We ran r2SCAN on tetragonal MgTi (P4/nmm) and found that its lattice constant a is 2.882 Å, its lattice constant c is 9.360 Å, its density is 3.083 g/cm³, its mean distance to the nearest neighbour is 2.848 Å and its shortest distance between two atoms is 2.814 Å.